Relaxed structures from a DFT study of Be on B's site at the perfect screw dislocation in BN (F-43m)

They can include metastable forms and reference structures, such as a clean host or a free molecule. Learned potentials proposed many of the starting structures, and made any amorphous part.

The defect in the perfect supercell (B287BeN288, charge +1), relaxed in r2SCAN:
576
Lattice="13.2641 -12.5055 0 13.2641 12.5055 0 0 0 10.2107" pbc="T T T"
N 13.263 -10.942 -0.001
B 14.737 -10.423 0
N 10.316 -8.855 -0.001
N 14.735 -8.859 0
B 11.79 -8.337 0
B 16.208 -8.34 0.001
N 7.369 -6.772 -0.001
N 11.788 -6.773 0
N 16.205 -6.777 0.001
B 8.842 -6.253 0
B 13.262 -6.254 0.001
B 17.678 -6.258 0.001
N 8.842 -4.688 -0.001
N 13.261 -4.69 0
N 17.667 -4.692 0.008
B 5.895 -4.169 0
B 10.316 -4.169 0.001
B 14.735 -4.171 0.001
N 5.896 -2.604 -0.001
N 10.316 -2.604 0
N 14.737 -2.606 0
N 23.58 -2.603 -0.001
B 2.947 -2.086 0
B 7.369 -2.085 0
B 11.791 -2.086 0.001
B 16.212 -2.088 0
N 2.948 -0.521 -0.001
N 7.369 -0.52 0
N 11.791 -0.521 0
N 16.212 -0.522 -0.001
N 20.631 -0.503 0.003
B 4.421 -0.001 0
B 8.843 -0.001 0.001
B 13.265 -0.002 0.001
B 17.686 -0.003 0
B 22.107 0 -0.001
N 4.421 1.563 0
N 8.843 1.565 0
N 13.266 1.563 0
B 5.894 2.083 0.001
B 10.318 2.083 0.001
B 14.739 2.083 0
B 19.158 2.083 0
B 23.581 2.085 -0.001
N 5.894 3.647 0.001
N 10.319 3.647 0.001
N 14.74 3.647 -0.001
B 7.368 4.171 0.002
B 11.791 4.168 0.001
B 16.212 4.167 0
B 20.632 4.168 0
N 7.368 5.734 0.002
N 11.794 5.73 0
B 8.849 6.26 0.015
B 13.264 6.252 0
B 17.685 6.252 0
B 10.308 8.321 0.013
B 14.737 8.335 -0.001
B 13.263 12.503 0
N 8.885 7.79 0.067
B 12.527 -10.422 1.276
N 12.525 -8.858 1.276
N 16.947 -8.859 1.277
B 9.579 -8.337 1.276
B 13.999 -8.338 1.277
N 9.578 -6.772 1.276
N 13.998 -6.775 1.277
N 18.42 -6.776 1.277
B 6.631 -6.253 1.276
B 11.052 -6.253 1.277
B 15.471 -6.255 1.278
N 6.632 -4.689 1.275
N 11.052 -4.689 1.276
N 15.468 -4.691 1.279
N 19.897 -4.693 1.275
B 8.105 -4.169 1.277
B 12.526 -4.17 1.277
B 16.942 -4.174 1.278
B 21.385 -4.187 1.276
N 3.685 -2.605 1.275
N 8.106 -2.604 1.276
N 12.527 -2.605 1.276
N 16.948 -2.607 1.276
N 21.373 -2.605 1.273
B 5.158 -2.085 1.276
B 9.579 -2.085 1.277
B 14.001 -2.086 1.277
B 18.425 -2.092 1.273
B 22.842 -2.091 1.272
N 0.737 -0.521 1.275
N 5.159 -0.521 1.276
N 9.58 -0.52 1.276
N 14.002 -0.522 1.276
N 18.423 -0.521 1.275
N 22.844 -0.518 1.274
B 2.21 -0.001 1.276
B 6.632 -0.001 1.277
B 11.054 -0.002 1.277
B 15.476 -0.002 1.276
B 19.895 -0.001 1.278
B 24.317 -0.002 1.275
N 2.21 1.563 1.276
N 6.632 1.563 1.277
N 11.055 1.562 1.276
N 15.476 1.562 1.276
N 19.896 1.568 1.276
N 24.317 1.565 1.275
B 3.683 2.083 1.277
B 8.106 2.083 1.278
B 12.528 2.083 1.277
B 16.949 2.082 1.276
B 21.369 2.084 1.277
N 8.107 3.647 1.278
N 12.53 3.646 1.276
N 16.95 3.647 1.275
N 21.369 3.65 1.275
B 5.157 4.167 1.277
B 9.583 4.164 1.282
B 14.002 4.167 1.277
B 18.422 4.168 1.276
N 9.588 5.718 1.286
N 14.004 5.73 1.276
N 18.423 5.732 1.275
B 11.057 6.249 1.281
B 6.632 6.251 1.276
B 15.476 6.252 1.276
N 11.071 7.814 1.285
N 15.478 7.815 1.275
B 12.531 8.333 1.28
B 16.949 8.336 1.276
N 12.529 9.9 1.275
B 14 10.42 1.276
B 19.162 -4.175 2.55
N 19.161 -2.607 2.55
B 20.635 -2.091 2.549
N 13.263 -10.942 2.552
B 14.737 -10.422 2.553
N 10.315 -8.857 2.552
N 14.736 -8.859 2.553
B 11.789 -8.338 2.553
B 16.21 -8.338 2.553
N 7.369 -6.772 2.552
N 11.788 -6.773 2.553
N 16.21 -6.775 2.553
B 8.842 -6.253 2.553
B 13.262 -6.254 2.553
B 17.684 -6.255 2.554
N 8.842 -4.688 2.552
N 13.261 -4.69 2.553
N 17.684 -4.691 2.553
B 5.895 -4.169 2.553
B 10.315 -4.169 2.553
B 14.735 -4.171 2.554
N 5.896 -2.605 2.552
N 10.316 -2.605 2.553
N 14.737 -2.606 2.553
N 23.583 -2.606 2.551
B 2.947 -2.085 2.552
B 7.368 -2.085 2.553
B 11.79 -2.085 2.553
B 16.212 -2.088 2.553
N 2.948 -0.521 2.552
N 7.369 -0.52 2.553
N 11.791 -0.521 2.553
N 16.212 -0.522 2.552
N 20.633 -0.52 2.55
N 25.055 -0.521 2.551
B -0.001 -0.001 2.552
B 4.421 -0.001 2.553
B 8.843 -0.001 2.554
B 13.265 -0.002 2.553
B 17.686 -0.004 2.553
B 22.106 -0.003 2.551
N 4.421 1.563 2.553
N 8.844 1.563 2.553
N 13.266 1.562 2.553
N 17.686 1.563 2.551
N 22.106 1.565 2.551
B 5.894 2.083 2.554
B 10.318 2.081 2.555
B 14.739 2.082 2.553
B 19.158 2.083 2.553
B 23.58 2.083 2.552
N 5.895 3.647 2.553
N 10.32 3.642 2.555
N 14.74 3.646 2.552
N 19.159 3.649 2.551
B 7.369 4.167 2.554
B 11.793 4.165 2.555
B 16.212 4.167 2.553
B 20.632 4.168 2.553
N 7.371 5.73 2.554
N 11.797 5.728 2.554
N 16.214 5.731 2.551
B 8.846 6.248 2.557
B 13.268 6.251 2.554
B 17.685 6.252 2.552
N 8.847 7.813 2.565
N 13.272 7.815 2.553
N 17.687 7.816 2.551
B 10.32 8.331 2.554
B 14.741 8.336 2.553
N 14.74 9.9 2.551
B 11.79 10.418 2.551
B 12.526 -10.422 3.829
N 12.526 -8.858 3.828
N 16.948 -8.859 3.829
B 9.579 -8.338 3.829
B 14 -8.338 3.829
N 9.578 -6.773 3.828
N 13.999 -6.774 3.829
N 18.422 -6.775 3.829
B 6.631 -6.253 3.829
B 11.052 -6.253 3.829
B 15.473 -6.254 3.83
N 6.632 -4.689 3.828
N 11.051 -4.689 3.829
N 15.473 -4.691 3.829
N 19.897 -4.691 3.828
B 8.105 -4.169 3.829
B 12.525 -4.17 3.83
B 16.949 -4.172 3.83
B 21.374 -4.175 3.829
N 3.686 -2.605 3.828
N 8.106 -2.604 3.829
N 12.527 -2.605 3.829
N 16.95 -2.607 3.828
N 21.372 -2.605 3.827
B 5.158 -2.085 3.829
B 9.579 -2.085 3.83
B 14.001 -2.086 3.83
B 18.424 -2.09 3.829
B 22.844 -2.088 3.828
N 0.737 -0.521 3.828
N 5.159 -0.521 3.829
N 9.58 -0.521 3.829
N 14.002 -0.522 3.829
N 18.423 -0.522 3.827
N 22.844 -0.52 3.827
B 2.21 -0.001 3.829
B 6.632 -0.001 3.83
B 11.054 -0.002 3.83
B 15.476 -0.002 3.829
B 19.896 -0.004 3.828
B 24.317 -0.002 3.828
N 2.21 1.563 3.829
N 6.633 1.563 3.829
N 11.055 1.561 3.83
N 15.476 1.562 3.828
N 19.896 1.564 3.827
N 24.317 1.564 3.828
B 3.684 2.083 3.829
B 8.106 2.083 3.83
B 12.529 2.082 3.83
B 16.948 2.082 3.829
B 21.369 2.083 3.828
N 8.107 3.646 3.83
N 12.531 3.645 3.829
N 16.95 3.647 3.828
N 21.369 3.649 3.828
B 5.158 4.167 3.83
B 9.582 4.164 3.831
B 14.003 4.167 3.83
B 18.421 4.168 3.829
N 9.585 5.727 3.829
N 14.006 5.73 3.828
N 18.423 5.733 3.828
B 11.057 6.249 3.83
B 6.633 6.25 3.83
B 15.477 6.252 3.829
N 11.061 7.814 3.827
N 15.48 7.815 3.828
B 12.532 8.335 3.829
B 16.95 8.336 3.829
N 12.53 9.9 3.827
B 14.002 10.42 3.828
N 13.264 -10.942 5.104
B 14.737 -10.422 5.105
N 10.315 -8.856 5.104
N 14.737 -8.858 5.105
B 11.789 -8.338 5.105
B 16.21 -8.338 5.106
N 7.369 -6.772 5.104
N 11.788 -6.773 5.105
N 16.21 -6.775 5.105
B 8.842 -6.253 5.105
B 13.262 -6.254 5.105
B 17.685 -6.255 5.107
N 8.842 -4.688 5.105
N 13.261 -4.69 5.104
N 17.684 -4.691 5.105
B 5.895 -4.169 5.105
B 10.316 -4.169 5.106
B 14.736 -4.17 5.105
B 19.162 -4.174 5.11
N 5.896 -2.605 5.105
N 10.316 -2.604 5.105
N 14.738 -2.606 5.105
N 19.161 -2.606 5.105
N 23.583 -2.605 5.102
B 2.948 -2.085 5.105
B 7.369 -2.085 5.106
B 11.791 -2.085 5.106
B 16.213 -2.087 5.106
B 20.635 -2.09 5.108
N 2.948 -0.521 5.105
N 7.369 -0.52 5.106
N 11.791 -0.521 5.106
N 16.212 -0.522 5.104
N 20.633 -0.519 5.103
N 25.055 -0.52 5.104
B 0 -0.001 5.105
B 4.421 -0.001 5.105
B 8.843 -0.001 5.106
B 13.265 -0.002 5.106
B 17.686 -0.004 5.105
B 22.106 -0.002 5.104
N 4.421 1.563 5.105
N 8.844 1.563 5.106
N 13.266 1.562 5.105
N 17.686 1.563 5.104
N 22.106 1.565 5.104
B 5.895 2.084 5.106
B 10.318 2.081 5.107
B 14.739 2.082 5.106
B 19.158 2.084 5.103
B 23.58 2.083 5.104
N 5.895 3.647 5.106
N 10.32 3.644 5.105
N 14.74 3.646 5.105
N 19.159 3.65 5.104
B 7.369 4.168 5.107
B 11.793 4.165 5.106
B 16.212 4.167 5.105
B 20.632 4.168 5.104
N 7.371 5.731 5.105
N 11.797 5.728 5.103
N 16.214 5.731 5.104
B 8.846 6.249 5.105
B 13.268 6.251 5.105
B 17.686 6.252 5.105
N 8.848 7.814 5.09
N 13.273 7.815 5.102
N 17.687 7.816 5.104
B 10.321 8.332 5.103
B 14.741 8.336 5.104
N 14.74 9.9 5.104
B 11.791 10.419 5.105
B 12.527 -10.422 6.381
N 12.526 -8.857 6.381
N 16.947 -8.859 6.382
B 9.579 -8.337 6.381
B 14 -8.338 6.382
N 9.579 -6.772 6.381
N 13.998 -6.774 6.381
N 18.421 -6.775 6.382
B 6.631 -6.253 6.381
B 11.052 -6.253 6.381
B 15.472 -6.255 6.382
N 6.633 -4.688 6.381
N 11.052 -4.688 6.381
N 15.469 -4.691 6.379
N 19.897 -4.692 6.382
B 8.105 -4.169 6.382
B 12.526 -4.169 6.382
B 16.943 -4.173 6.382
B 21.384 -4.183 6.385
N 3.686 -2.605 6.381
N 8.106 -2.604 6.382
N 12.527 -2.605 6.382
N 16.948 -2.606 6.381
N 21.373 -2.602 6.379
B 5.158 -2.085 6.382
B 9.579 -2.085 6.382
B 14.002 -2.086 6.382
B 18.425 -2.09 6.385
B 22.843 -2.089 6.383
N 0.738 -0.521 6.38
N 5.159 -0.52 6.381
N 9.58 -0.52 6.382
N 14.002 -0.522 6.382
N 18.423 -0.52 6.38
N 22.844 -0.517 6.379
B 2.21 -0.001 6.381
B 6.632 -0.001 6.382
B 11.054 -0.002 6.383
B 15.476 -0.002 6.382
B 19.895 0.001 6.379
B 24.317 -0.002 6.381
N 2.21 1.563 6.381
N 6.633 1.564 6.382
N 11.055 1.563 6.382
N 15.476 1.563 6.381
N 19.895 1.57 6.378
N 24.317 1.565 6.38
B 3.684 2.083 6.382
B 8.106 2.084 6.383
B 12.529 2.083 6.383
B 16.949 2.082 6.381
B 21.369 2.085 6.38
N 8.107 3.648 6.382
N 12.53 3.646 6.382
N 16.95 3.647 6.381
N 21.369 3.651 6.38
B 5.157 4.168 6.383
B 9.582 4.164 6.382
B 14.003 4.167 6.382
B 18.422 4.168 6.381
N 9.588 5.721 6.372
N 14.004 5.731 6.381
N 18.423 5.733 6.381
B 11.057 6.25 6.38
B 6.633 6.253 6.386
B 15.476 6.252 6.381
N 11.073 7.814 6.369
N 15.478 7.816 6.381
B 12.532 8.334 6.378
B 16.949 8.336 6.381
N 12.53 9.9 6.379
B 14.001 10.42 6.381
N 20.63 -0.501 7.649
N 8.887 7.793 7.585
B 10.31 8.323 7.647
N 13.264 -10.942 7.657
B 14.737 -10.423 7.658
N 10.316 -8.855 7.657
N 14.736 -8.859 7.658
B 11.79 -8.337 7.658
B 16.209 -8.34 7.659
N 7.369 -6.772 7.657
N 11.788 -6.773 7.657
N 16.206 -6.777 7.657
B 8.842 -6.253 7.658
B 13.262 -6.254 7.658
B 17.679 -6.257 7.66
N 8.842 -4.688 7.658
N 13.261 -4.69 7.658
N 17.667 -4.691 7.65
B 5.895 -4.169 7.658
B 10.316 -4.169 7.658
B 14.735 -4.171 7.658
B 19.151 -4.185 7.673
N 5.896 -2.604 7.658
N 10.316 -2.604 7.658
N 14.737 -2.606 7.658
N 19.159 -2.604 7.658
N 23.582 -2.602 7.653
B 2.947 -2.085 7.658
B 7.369 -2.085 7.658
B 11.791 -2.085 7.659
B 16.213 -2.088 7.659
B 20.639 -2.084 7.668
N 2.948 -0.521 7.657
N 7.369 -0.52 7.658
N 11.791 -0.521 7.658
N 16.213 -0.521 7.657
N 25.055 -0.519 7.656
B 0 -0.002 7.657
B 4.421 -0.001 7.658
B 8.843 -0.001 7.659
B 13.265 -0.001 7.659
B 17.687 -0.003 7.658
B 22.107 0.002 7.657
N 4.421 1.563 7.658
N 8.843 1.565 7.659
N 13.266 1.563 7.658
N 17.686 1.564 7.657
N 22.107 1.571 7.655
B 5.895 2.084 7.659
B 10.318 2.083 7.66
B 14.739 2.083 7.658
B 19.158 2.084 7.656
B 23.581 2.085 7.657
N 5.894 3.648 7.659
N 10.319 3.648 7.658
N 14.74 3.647 7.657
N 19.16 3.65 7.657
B 7.368 4.172 7.66
B 11.792 4.168 7.659
B 16.212 4.167 7.658
B 20.632 4.168 7.657
N 7.369 5.735 7.657
N 11.794 5.731 7.656
N 16.214 5.732 7.657
B 8.847 6.26 7.654
B 13.265 6.252 7.658
B 17.685 6.252 7.658
N 13.268 7.815 7.656
N 17.687 7.816 7.657
B 14.738 8.336 7.658
N 14.739 9.9 7.657
B 11.787 10.417 7.658
B 12.528 -10.421 8.934
N 12.526 -8.856 8.934
N 16.944 -8.862 8.935
B 9.579 -8.337 8.934
B 14 -8.338 8.935
N 9.579 -6.772 8.934
N 13.997 -6.774 8.934
N 18.409 -6.786 8.935
B 6.631 -6.254 8.934
B 11.053 -6.253 8.934
B 15.471 -6.255 8.935
B 19.881 -6.246 8.938
N 6.632 -4.688 8.934
N 11.052 -4.688 8.934
N 15.468 -4.691 8.934
N 19.815 -4.714 8.933
B 8.105 -4.17 8.934
B 12.526 -4.17 8.935
B 16.943 -4.174 8.935
Be 21.366 -4.186 8.941
N 3.685 -2.605 8.934
N 8.106 -2.604 8.934
N 12.527 -2.605 8.934
N 16.947 -2.607 8.934
N 21.372 -2.511 8.929
B 5.158 -2.085 8.934
B 9.58 -2.085 8.935
B 14.002 -2.086 8.935
B 18.425 -2.091 8.934
B 22.831 -2.083 8.934
N 0.737 -0.522 8.933
N 5.159 -0.52 8.934
N 9.58 -0.52 8.935
N 14.002 -0.522 8.934
N 18.423 -0.519 8.933
N 22.852 -0.501 8.932
B 2.209 -0.002 8.934
B 6.632 -0.001 8.935
B 11.054 -0.001 8.935
B 15.476 -0.002 8.935
B 19.896 0 8.934
B 24.319 0.002 8.933
N 2.209 1.562 8.934
N 6.633 1.565 8.935
N 11.055 1.563 8.935
N 15.476 1.563 8.934
N 19.896 1.57 8.932
N 24.319 1.57 8.933
B 3.682 2.081 8.935
B 8.106 2.085 8.936
B 12.529 2.083 8.935
B 16.949 2.082 8.934
B 21.369 2.084 8.934
N 12.529 3.647 8.934
N 16.95 3.648 8.933
N 8.106 3.651 8.935
N 21.37 3.651 8.933
B 5.153 4.164 8.936
B 9.58 4.172 8.937
B 14.002 4.168 8.935
B 18.422 4.168 8.934
N 9.583 5.734 8.934
N 14.003 5.731 8.933
N 18.423 5.733 8.933
B 11.051 6.253 8.935
B 15.475 6.252 8.934
N 11.055 7.814 8.932
N 15.477 7.816 8.933
B 12.522 8.334 8.934
B 16.948 8.336 8.934
N 12.527 9.9 8.933
B 13.999 10.419 8.934
B 19.15 -4.187 10.199
N 19.159 -2.605 10.207
B 20.638 -2.088 10.201
N 25.055 -0.519 10.209
N 17.686 1.564 10.21
N 22.107 1.57 10.21
N 19.159 3.65 10.209
N 16.213 5.731 10.209
N 13.267 7.815 10.21
N 17.687 7.816 10.209
N 14.739 9.9 10.209
B 11.785 10.417 10.21
